First-principles data

With r2SCAN+U, we obtain for OsFeCo2O6 (R3) a bulk elastic modulus of 203 GPa.
With DFT-HSE06, we obtain for ZnGe2(NH3)2(CH3)2SeS3 (P1) a volume of 19.8 Å3/atom.